When Ru3Zn2Si (P2/m, no. 10) is calculated with DFT-r2SCAN, the lattice parameter a is 4.215 angstrom, the lattice constant b is 2.919 angstrom, the unit-cell parameter c is 6.699 angstrom, the ρ is 9.808 g/cm³, the mean NN distance is 2.500 angstrom and the average bond length from Si to its 8 closest atoms is 2.495 angstrom.
We ran DFT-PBEsol on Rb3LaCl6 (R-3) and found that its single-crystal elastic constant C33 is 15.15 GPa, its single-crystal elastic constant C44 is 5.55 GPa, its isotropic Poisson ratio (VRH) is 0.338, its longitudinal wave speed c_L in a polycrystal is 2.734 km/s, its speed of sound (shear waves, polycrystal) is 1.353 km/s and its θ_D^el is 135.4 K.
When Li3BiSe3S (Cm, no. 8) is calculated with rev-vdW-DF2 (remark: doubtful), the conduction-band effective mass is 0.52 m₀.
We ran PET-OMAD-S (machine-learned potential) on ordered Mg0.2Cd0.8Se (R3m, no. 160) (-2.4% biaxial strain in the (0001) plane) and found that its E(ε) − E(0) is 8.030 meV per atom and its ⟨σ_∥⟩ (tension positive) is -1.973 GPa.